compound & symmetry & functional & formation energy [eV/atom] \\
\hline
Mn$_{4}$O$_{7}$Y$_{2}$ & C2/m & r2SCAN+U & -2.7 \\
RbYMgF6 & F-43m & r²SCAN & -3.9 \\
CoK$_{2}$P$_{2}$ & Cmcm & r²SCAN & -0.5 \\
CoO$_{3}$Sr & P4/mbm & r²SCAN & -2.0 \\
Eu2SbI & R-3m & r2SCAN+rVV10 & -1.5 \\
Li7AsTe2 & Cmcm & r2SCAN+rVV10 & -1.0 \\
LuNi$_{2}$Tl & Fm-3m & r²SCAN & -0.2 \\
La$_{2}$Ta$_{17}$ & I4/mmm & r²SCAN & 0.1 \\
In$_{3}$Pt$_{4}$Rb$_{3}$ & Cmmm & r²SCAN & -0.4 \\
RbAlSi & P4/nmm & r2SCAN+rVV10 & -0.1 \\
AcLi$_{2}$Si$_{2}$ & I4/mmm & r²SCAN & -0.5 \\
ordered NaTa$_{0.5}$Nb$_{0.5}$O$_{3}$ & P2$_{1}$ & r²SCAN & -2.8 \\